First-principles data

When the zinc blende HgTe(110) surface (11.5 Å thin film) is calculated with r2SCAN+D3(BJ), the ionization energy is 5.02 eV. In the lab, HgTe (F-43m) shows an ionisation energy of 5.5 eV (photoelectric threshold). We ran GGA-PBE on the (0001) surface plane of low quartz (SiO2) (7.3 Å thin film) and found that its ionization energy is 8.48 eV. Experimentally, SiO2 (amorphous) has an ionisation energy of 9.4 eV. We ran GGA-PBE on the (11-20) surface of A-type Y2O3 (P-3m1) (5.5 Å film) and found that its ionization energy is 3.84 eV. We ran r²SCAN on the AlScN2(110) surface (P4/mmm) (8.6 Å thin film) and found that its ionization energy is 3.73 eV.